Calculated properties

HSE06 on r2SCAN geometries predicts that an interstitial Ir atom in low-density a-SiO2 (charge state 0, averaged over cells) (remark: not checked against measurements; the glass is a bond-switching model) has a migration energy barrier to a distance of 10 Å, referenced to the lowest site of 2.39 eV.
transition-state theory with Eckart tunneling on ωB97M-V//ωB97X-D3(BJ) predicts that the gas-phase abstraction Ru(dmbd)(CO)3 + Br → Ru(CH3C(CH2)C(CH2)CH2)(CO)3 + HBr (dmbd: 2,3-dimethylbutadiene) (remark: not checked against measurements) has a log10 of the ratio of reaction rate to collision rate at 100 °C in the high-pressure limit of -7.1, a log10 of the ratio of reaction rate to collision rate at 200 °C in the high-pressure limit of -6.3, a log10 of the ratio of reaction rate to collision rate at 300 °C in the high-pressure limit of -5.7 and a log10 of the ratio of reaction rate to collision rate at 400 °C in the high-pressure limit of -5.2.
r²SCAN predicts that the v_As–H_i center in zinc-blende gallium(III) arsenide (#216) (charge 0, Cs symmetry, local vibrational mode: the highest of 3, mainly a stretch of Ga-H) (remark: the cell may be too small) has a H→D isotope shift of the defect's harmonic vibrational frequency of -518.2 cm⁻¹ and a harmonic frequency ratio r = ω(H)/ω(D) for deuterium substitution of the defect's hydrogen of 1.405.
HSE gives the F_O–H_i center in alpha-quartz silicon dioxide (spin-polarized, total moment 1 μB at charge state +1 and 0 μB at charge state 0) (remark: one charge is never the lowest (negative U); one vibration describes it poorly; from an extrapolated curve; such barriers missed their lab check, and real ones can be far lower) a classical activation energy for hole capture at charge 0, from the CC diagram of 0.13 eV.